Computed values

## OH-terminated α-cristobalite SiO2(101) with 4.9 single Si-OH groups per nm², gain peak (mostly the O-H stretch of OH bonded to Hf; the highest in wavenumber of 3 such) in the infrared difference spectrum (after less before, reacting groups only, field normal to the surface, 20 cm-1 line width) of the step O-Hf(C5H5)(OH)2* + H2O → O-Hf(OH)3* + CpH (earlier: HfCp(NMe2)3 binds at O-H and loses NMe2 as HNMe2, then H2O replaces the grafted group's NMe2 with OH, releasing HNMe2 (twice)), 1.6 nm² cell
r2SCAN+rVV10 results
remark: such values missed their lab check in r2SCAN+rVV10; the product may have lower forms
harmonic wavenumber: 3940 cm-1

## clean Si(001)-(2×1) surface, band of the antisymmetric Ge-H stretch of GeH2 bonded to Ge (one mode per cell) at the reacting site after the step Ge2H6(g) → Ge2H5* + H* (at neighbouring atoms of two dimers in one row (bare Si and bare Ge)), 2.4 nm² cell
r2SCAN+rVV10 results
remark: the product may have lower forms
harmonic wavenumber: 2172 cm-1
anharmonic wavenumber (Morse estimate): 2096 cm-1
harmonic wavenumber with D in place of H: 1550 cm-1